Calculated properties

We ran r2SCAN+rVV10 on monoclinic CuSn2Sb3 (Cc, #9) (element: Sn) and found that its range of the isomer shifts of ¹¹⁹Sn's sites is 0.01 mm/s and its quadrupole splitting of ¹¹⁹Sn is 0.49 mm/s.
When monoclinic LiSnTe2 (C2/c, #15) (element: Sn) is calculated with r2SCAN meta-GGA, the range of the isomer shifts of ¹¹⁹Sn's sites is 0.05 mm/s and the quadrupole splitting of ¹¹⁹Sn is 0.16 mm/s.